First-principles data

At the r2SCAN+D3(BJ) level, MgNaAgSnS<sub>4</sub> (I-4, No. 82) shows an atomic volume of 24.4 Å³ per atom. At the r2SCAN level, CdSc2SiN4 (I-42m) (at 10 GPa) shows an atomic volume of 12.4 Å³ per atom.